Computed values

crystal	space group	system	theory	result
GaLa$_{2}$NiO$_{6}$	R-3	-	hybrid DFT (HSE06)	largest spin moment on one atom 1.194 μB
BiNdO$_{2}$Te	P2$_{1}$/m	-	hybrid DFT (HSE06)	largest spin moment on one atom 2.831 μB; median energy of the optical transitions 6.163 eV
F$_{4}$MnZn	C2/c	-	hybrid DFT (HSE06)	largest spin moment on one atom 4.436 μB; energy relative to the P-1 structure 53.22 meV/atom
α-O	C2/m	uniaxial strain ε = +2% along [010]	r2SCAN+rVV10	largest spin moment on one atom 0.830 μB